Simulation summary

a free-standing (100) film of 6 cation layers cut from monoclinic (P21/c) HfO2, with 1 HCl taken up on each face per 27 Å² cell by r²SCAN+rVV10 (remark: not checked against measurements; sensitive to the arrangement of H) → absolute value of the vacuum-level discontinuity across the film 0.01 eV, shift in bulk-based ionization potential from the bare-slab value (averaged over both surfaces) 0.77 eV